DFT results

formula; symmetry; case; method; remark; result
SnCoLa₂; Pnma, #62; -; HSE12s; -; magnetization M 0.2 μB per atom
CrCoLi₂O₄; C2/m, #12; +1.5% [001] uniaxial strain, lateral dimensions fixed; PBEsol; -; magnetization M 0.0 μB per atom
FeCs₂BrF₆; I4/mmm, #139; uniaxial strain ∥ [110]: -1.2%; r2SCAN; -; volume per atom 20 Å³ per atom
HfTa3Mo4; P4/mmm; -; BLYP; doubtful: it includes the strain energy of another functional's geometry; E_form -0.1 eV/atom